DFT results

| crystal | space group | case | method | remark | result |
|---|---|---|---|---|---|
| tetragonal Sn2CdO3 | P4/nmm | in the unit cell of Sn2ZnO3 | r²SCAN+rVV10 | - | DOS within ~0.4 eV of E_F 0.195 states/eV per atom |
| monoclinic Hf3Nb4C3N4 | Cm | - | PBEsol | - | DOS within ~0.4 eV of E_F 0.335 states/eV per atom |
| monoclinic W2MoReSe8 | Pm | +2.4% uniaxial deformation along [100] | optB88-vdW | - | DOS within ~0.4 eV of E_F 0.328 states/eV per atom; E_strain 6.167 meV per atom; uniaxial stress (tension positive) 3.857 GPa |
| orthorhombic Fe5Pt2Ni4Ag | Pmm2 | shear strain of +2.25% between the [010] and [001] directions | LDA (VWN) | - | DOS within ~0.4 eV of E_F 0.936 states/eV per atom; spin polarization P close to the Fermi level -40.49 %; maximum site-projected spin moment 2.762 μ_B |
| cementite (Fe3C) | - | +2% uniaxial deformation along [001] | RPBE | - | DOS within ~0.4 eV of E_F 0.827 states/eV per atom; spin polarization P close to the Fermi level -27.77 %; maximum site-projected spin moment 2.025 μ_B |
| trigonal Ag9In2Sn | P-3m1 | - | RPBE | - | DOS within ~0.4 eV of E_F 0.298 states/eV per atom |
| trigonal NbMo2ReS8 | P3m1 | (0001) plane strained biaxially by +1.5% | rev-vdW-DF2 | - | DOS within ~0.4 eV of E_F 0.393 states/eV per atom; spin polarization P close to the Fermi level 5.74 %; E_strain 5.413 meV per atom; mean biaxial stress (tension positive) 3.364 GPa |
| monoclinic WTi3O8 | P2/m | shear strain of +2.25% between the [010] and [001] directions | PBEsol | doubtful | DOS within ~0.4 eV of E_F 0.401 states/eV per atom |